Computed values

At the r2SCAN meta-GGA level, InCu₂TiY [No. 136] (without spin polarization) shows a density ρ of 6.95 g cm⁻³, an E_coh of 4.05 eV atom⁻¹ and an electronic density of states at the Fermi level N(EF) of 0.45 per eV per atom.
According to r2SCAN meta-GGA, SrCaNp2O8 [C2/m] has a density ρ of 7.60 g cm⁻³, a decomposition energy (negative if stable) of 45 meV atom⁻¹ and an E_coh of 6.16 eV atom⁻¹.
At the r2SCAN meta-GGA level, Fe₂Ca₃O₆ [No. 139] shows a density ρ of 4.01 g cm⁻³, a decomposition energy (negative if stable) of 31 meV atom⁻¹ and an E_coh of 5.50 eV atom⁻¹.
According to r2SCAN meta-GGA, alpha-MoO₃ [No. 62] has a density ρ of 4.60 g cm⁻³, a decomposition energy (negative if stable) of 28 meV atom⁻¹ and an E_coh of 5.58 eV atom⁻¹. When MoO3 (Pnma) is measured, the density is 4.71 g/cm³ (molybdite, 299 K, X-ray density) and the cohesive energy is 2136 kJ/mol (orthorhombic, atomization energy at 0 K).
According to r²SCAN+rVV10, Al₃NdC₃ [No. 160] has a density ρ of 4.71 g cm⁻³.
According to r2SCAN meta-GGA, Cu₃YP₂ [No. 164] has a density ρ of 6.35 g cm⁻³, a decomposition energy (negative if stable) of 54 meV atom⁻¹, an E_coh of 4.41 eV atom⁻¹ and an electronic density of states at the Fermi level N(EF) of 0.06 per eV per atom.
According to r2SCAN meta-GGA, MnNiF₈ [No. 44] has a density ρ of 4.01 g cm⁻³, a decomposition energy (negative if stable) of 0 meV atom⁻¹ and an E_coh of 3.56 eV atom⁻¹.
According to r²SCAN+rVV10, NiWTa₂Se [No. 129] has a density ρ of 13.62 g cm⁻³, a decomposition energy (negative if stable) of 115 meV atom⁻¹, an E_coh of 6.87 eV atom⁻¹ and an electronic density of states at the Fermi level N(EF) of 0.43 per eV per atom.